Cu2O (Pn-3m), Nb on Cu's site by r²SCAN (remark: this charge state isn't settled) → shortest Nb–O bond length, q = +2 1.98 Å, distance of the Nb atom from the lattice site, charge +2 0.02 Å